Calculated properties

Crystal & Space group & Theory & Result \\
\hline
Sr2CdBi2 & Cmc21 & DFT-HSE06 & ρ 6.551 g/cc; mean nearest-neighbour distance 3.136 Å; unit cell dimension a 4.877 Å; length of lattice vector b 18.28 Å; c lattice constant 8.026 Å; average distance from the Bi site to its first coordination shell 3.279 Å \\
tetragonal HfZrTi₂P₂ & I4mm, tetragonal & DFT-PBEsol & ρ 7.476 g/cc; mean nearest-neighbour distance 2.616 Å; unit cell dimension a 3.646 Å; c lattice constant 14.28 Å; average of the 5 shortest interatomic distances from the Hf site 2.687 Å \\
orthorhombic SiGe₂ & Imm2, orthorhombic & DFT-r2SCAN & ρ 4.402 g/cc; mean nearest-neighbour distance 2.408 Å; unit cell dimension a 3.951 Å; length of lattice vector b 11.85 Å; c lattice constant 5.587 Å; average of the 4 shortest interatomic distances from the Si site 2.404 Å \\
TaSn & P6/mmm & DFT-r2SCAN & ρ 10.80 g/cc; mean nearest-neighbour distance 2.896 Å; unit cell dimension a 5.769 Å; c lattice constant 4.795 Å; average of the 10 shortest interatomic distances from the Ta site 2.899 Å \\